First-principles data

| Crystal | Symmetry | System | Method | Remark | Result |
|---|---|---|---|---|---|
| Ga2NP | P3m1 | under -4.5% of biaxial strain in the (0001) plane | DFT (LDA) | - | density of states within about 0.4 eV of the Fermi level 0.112 states/eV per atom |
| hexagonal TiMoS₄ | P6̄m2 | As at the S position (As_{S}) (next to 3 Ti), sublattice concentration 1/16 | DFT (LDA) | - | density of states within about 0.4 eV of the Fermi level 0.333 states/eV per atom |
| CoB | Pnma | Mn substituting for Co, 1 in 16 | DFT-PBEsol | - | density of states within about 0.4 eV of the Fermi level 0.430 states/eV per atom; spin polarisation near the Fermi level -17.55 %; net spin moment of the cell 1.658 μB; largest spin moment on one atom 1.019 μB |
| PaSO | F-43m | - | DFT (LDA) | - | density of states within about 0.4 eV of the Fermi level 1.490 states/eV per atom |
| rhombohedral Mg₃AlSi₈ | R3̄m | - | WC | doubtful | density of states within about 0.4 eV of the Fermi level 0.236 states/eV per atom |
| trigonal AgAl | P3m1 | Pb at the Ag position (Pb_{Ag}) (site 1 of 4), sublattice concentration 1/16 | DFT-PBEsol | - | density of states within about 0.4 eV of the Fermi level 0.355 states/eV per atom |
| hexagonal MoRu | P6̄m2 | neutral vacant Ru site (Va_{Ru}), +1.2% biaxial strain in the (0001) plane, 36-atom supercell | DFT-r2SCAN | - | density of states within about 0.4 eV of the Fermi level 0.921 states/eV per atom |
| hexagonal Ga₃N₂P | P6₃mc | - | DFT-PBEsol | - | density of states within about 0.4 eV of the Fermi level 0.067 states/eV per atom |
| tetragonal LiFeP | P4/nmm | Se at the P position (Se_{P}), sublattice concentration 1/8 | DFT-PBEsol | - | density of states within about 0.4 eV of the Fermi level 0.475 states/eV per atom |
| WMo2C3 | P-6m2 | - | AM05 | - | density of states within about 0.4 eV of the Fermi level 0.214 states/eV per atom |
| monoclinic K₂PbSiTe₄ | C2/m | - | PW91 | - | density of states within about 0.4 eV of the Fermi level 0.523 states/eV per atom |
| orthorhombic TaMoN₂ | Pmm2 | O at the N position (O_{N}) (next to 2 Mo and 4 Ta), doped with 25% oxygen | DFT-r2SCAN | - | density of states within about 0.4 eV of the Fermi level 0.485 states/eV per atom |